Simulation summary

elemental silicon, (Pt_Si–O_i) defect complex, N↑ − N↓ equivalent to 0 μB at q = 0 and 1 μB at q = -1
functional: DD-r2SCAN
remark: such values missed their lab check
PL FWHM (0 K, electron capture, initial charge 0): 0.11 eV
photoluminescence linewidth at 0 K for recombination of a valence-band hole with the defect in charge state -1: 0.11 eV